First-principles data

According to r2SCAN, a (131)-oriented monoclinic CdMg$_5$S$_6$ surface (space group C2/m) has a surface energy γ of 0.47 J/m².

According to r2SCAN, trigonal KNa$_3$Li$_4$O$_8$ (space group P$\bar{3}$m1) has an ε$_∞$ (r2SCAN) of 2.55.

According to r2SCAN, the (0001) surface of Fe4CoNi2 (space group R-3m) has a WF of 3.79 eV.

At the r2SCAN level, a (001)-oriented tetragonal Au$_2$Ag$_3$Fe$_3$ surface (space group P4/mmm) shows a surface energy γ of 1.04 J/m².